Calculated properties

crystal	symmetry	system	method	remark	γ$_{surf}$ [J/m²]
Ca7Mg4PdO12	P3m1	(21-31) surface	DFT (r2SCAN)	-	1.03
β-Ba$_2$TiO$_4$(011)	-	-	DFT (r2SCAN)	-	0.70
Ca4As2S	I-42d	(001) surface	DFT (r2SCAN)	perhaps lowered by a distortion	0.84
Ga$_3$AsTeSe$_2$(10-1)	Cm, No. 8	-	r²SCAN+rVV10	-	0.61
chalcopyrite ZnSnAs$_2$(110)	I-42d, No. 122	-	r²SCAN+rVV10	-	0.80
HfTi$_4$N$_4$ (hafnium titanium nitride)	I4/m, No. 87	(310) slab	r²SCAN+rVV10	-	1.89
chalcopyrite BeSnP$_2$(102)	-	-	DFT (r2SCAN)	-	1.04
TlY$_3$N$_2$ (thallium yttrium nitride)	P6$_3$/mmc, No. 194	(10-12) slab	DFT (r2SCAN)	-	1.23
anti-ThCr2Si2-type Ce$_2$BiO$_2$(101)	-	-	r²SCAN+rVV10	-	1.00
Ca$_2$Rh$_4$PtB$_4$ (calcium rhodium platinum boride)	Fmmm, No. 69	(010) slab	DFT (r2SCAN)	-	1.59
YMn2Si2	I4/mmm	(105) surface	DFT (r2SCAN)	-	1.77
Ba$_2$AsS$_3$I(010)	Pnma, No. 62	-	r²SCAN+rVV10	-	0.44
ZrNiGe	Pnma	(100) surface, no spin	DFT (r2SCAN)	-	2.28
Ca$_7$Hg(O$_2$)$_8$(100)	P1, No. 1	-	DFT (r2SCAN)	-	0.51
NbBrCl$_4$(010)	P-1, No. 2	-	r²SCAN+rVV10	-	0.13
Sc$_4$Ge$_3$ (scandium germanide)	I-43d, No. 220	(411) slab	DFT (r2SCAN)	-	1.55